Calculated properties

Crystal  Space group  Case  Method  Remark  Formation energy E_f [eV]
CaO12Pb3Zr4  P1  neutral V_Zr (site 2 of 4), 40-atom cell, from the pure elements  LDA  doubtful: it includes the strain energy of another functional's geometry  13.34
Ga2IrSr2  C2/m  neutral V_Ga (9-fold site), 30-atom cell, from the pure elements  r2SCAN  -  1.36
Al8Au4CaSi  P4mm  neutral V_Au (site 3 of 4), 28-atom cell, from the pure elements  HSE06  doubtful: it includes the strain energy of another functional's geometry  2.94
CoMo5Nb6  C2/m  neutral Co_Nb (next to 1 Co and 7 Mo), 24-atom cell, from the pure elements  r2SCAN+rVV10  doubtful: it includes the strain energy of another functional's geometry  1.18
CoPtTiW  Pmmm  neutral V_Ti, 32-atom cell, from the pure elements  r2SCAN  -  3.41
Ir3Ru3V2  Pm  neutral Ru_V (site 1 of 2), 32-atom cell, from the pure elements  r2SCAN+SOC  doubtful: it includes the strain energy of another functional's geometry  0.75
Ba2SrZn  P4/mmm  neutral Sr-on-Ba antisite, 32-atom cell, from the pure elements  HSE06  doubtful: it includes the strain energy of another functional's geometry  0.04
Rb4HCl2Br  P2/m  neutral Cl vacancy (site 2 of 2), 32-atom cell, from the pure elements  PBEsol  -  4.34